First-principles data

1. TaHfGe4 in C2/m: HISS near-Fermi-level density of states (DOS, window half-width ≈ 0.2 eV) 0.315 states/eV per atom
2. NiAs-type SnPt, +1.6% biaxial strain in the (11-20) plane: HSEsol+SOC near-Fermi-level density of states (DOS, window half-width ≈ 0.2 eV) 0.299 states/eV per atom, Fermi-surface average of v_F 12.03 10⁵ m/s, elastic strain energy 6.639 meV/atom, direction-averaged in-plane stress σ_ip (positive for tension) 3.207 GPa
3. CuPdAsO in P4/nmm: LDA (VWN) near-Fermi-level density of states (DOS, window half-width ≈ 0.2 eV) 0.535 states/eV per atom
4. InTa in P2_13: DFT (r2SCAN) near-Fermi-level density of states (DOS, window half-width ≈ 0.2 eV) 0.801 states/eV per atom
5. Zn4PdCu2 in I4/mmm, on the lattice of Ir2PdZn4: BEEF-vdW near-Fermi-level density of states (DOS, window half-width ≈ 0.2 eV) 0.393 states/eV per atom
6. Sn2Y2La2O in I4/mmm: LAK near-Fermi-level density of states (DOS, window half-width ≈ 0.2 eV) 1.004 states/eV per atom
7. Cu2Ni2Ge in P-3m1, on the lattice of Ni2Zn2Ge: MS2 near-Fermi-level density of states (DOS, window half-width ≈ 0.2 eV) 0.576 states/eV per atom
8. Zr2VB4 in Immm, +2.4% biaxial strain in the (001) plane: optB88-vdW near-Fermi-level density of states (DOS, window half-width ≈ 0.2 eV) 0.521 states/eV per atom, elastic strain energy 14.19 meV/atom, direction-averaged in-plane stress σ_ip (positive for tension) 8.517 GPa
9. FeMn2Ti3 in P4/mmm, -3% biaxial strain in the (001) plane: DFT (PBEsol) near-Fermi-level density of states (DOS, window half-width ≈ 0.2 eV) 0.852 states/eV per atom, highest spin moment of any atom 0.000 μ_B, elastic strain energy 28.13 meV/atom, direction-averaged in-plane stress σ_ip (positive for tension) -12.66 GPa
10. TaGe in Cmcm, on the lattice of HfGe: MS-B86bl near-Fermi-level density of states (DOS, window half-width ≈ 0.2 eV) 0.683 states/eV per atom
11. Zr3Nb in Pmm2: sX-LDA near-Fermi-level density of states (DOS, window half-width ≈ 0.2 eV) 0.972 states/eV per atom, Fermi-surface average of v_F 4.117 10⁵ m/s
12. NiMgP in P6_3/mmc: DFT (r2SCAN) near-Fermi-level density of states (DOS, window half-width ≈ 0.2 eV) 0.524 states/eV per atom
13. Hf2VS3Se3 in P3m1: rVV10 near-Fermi-level density of states (DOS, window half-width ≈ 0.2 eV) 0.235 states/eV per atom, spin polarization P close to the Fermi level 78.92 %, shear modulus (VRH average) 23.49 GPa, E_Hill 58.65 GPa, c11 118.2 GPa, c12 31.99 GPa
14. ordered TiIn0.5Al0.5 in P4/mmm: DFT (PBEsol) near-Fermi-level density of states (DOS, window half-width ≈ 0.2 eV) 0.845 states/eV per atom, Fermi-surface average of v_F 3.067 10⁵ m/s, shear modulus (VRH average) 66.17 GPa, E_Hill 166.4 GPa, c11 213.3 GPa, c12 57.94 GPa
15. ordered In0.5Al0.5 in Pmmn: SG4 (remark: doubtful) near-Fermi-level density of states (DOS, window half-width ≈ 0.2 eV) 0.434 states/eV per atom, Fermi-surface average of v_F 9.592 10⁵ m/s
16. CuPtW in P-6m2: SCAN+rVV10 near-Fermi-level density of states (DOS, window half-width ≈ 0.2 eV) 0.351 states/eV per atom, Fermi-surface average of v_F 6.393 10⁵ m/s
17. Zn2AuHf in Fm-3m: DFT (r2SCAN) near-Fermi-level density of states (DOS, window half-width ≈ 0.2 eV) 0.503 states/eV per atom, Fermi-surface average of v_F 4.712 10⁵ m/s, intraband plasma frequency ω_p (isotropic average) 4.847 eV, ρ × λ (directional average) 11.95 10⁻¹⁶ Ω m²
18. cupric oxide (CuO) in P4_2/mmc, -2.4% uniaxial strain along [100]: rSCAN near-Fermi-level density of states (DOS, window half-width ≈ 0.2 eV) 0.556 states/eV per atom, Fermi-surface average of v_F 2.947 10⁵ m/s
19. Ba2AuIn3 in Cm, at 8 GPa: hybrid DFT (HSE06) near-Fermi-level density of states (DOS, window half-width ≈ 0.2 eV) 0.582 states/eV per atom
20. CoTa2 in I4/mcm, -2% biaxial strain in the (110) plane: hybrid DFT (HSE06) (remark: doubtful: the average over energy may be far from the value at the Fermi level itself, and can even change the other way) near-Fermi-level density of states (DOS, window half-width ≈ 0.2 eV) 0.595 states/eV per atom
21. In2Rh in Fm-3m: DFT (r2SCAN) near-Fermi-level density of states (DOS, window half-width ≈ 0.2 eV) 0.492 states/eV per atom, Fermi-surface average of v_F 8.926 10⁵ m/s, intraband plasma frequency ω_p (isotropic average) 7.263 eV, ρ × λ (directional average) 8.998 10⁻¹⁶ Ω m²
22. TaWGe2Si2 in Amm2: DFT (LDA) near-Fermi-level density of states (DOS, window half-width ≈ 0.2 eV) 0.252 states/eV per atom
23. MgRuGa in I4mm: DFT (r2SCAN) near-Fermi-level density of states (DOS, window half-width ≈ 0.2 eV) 0.423 states/eV per atom, Fermi-surface average of v_F 4.681 10⁵ m/s, shear modulus (VRH average) 63.71 GPa, E_Hill 157.5 GPa, c11 206.1 GPa, c12 95.41 GPa
24. AgScO2 in R-3m: WC near-Fermi-level density of states (DOS, window half-width ≈ 0.2 eV) 0.893 states/eV per atom, Fermi-surface average of v_F 1.843 10⁵ m/s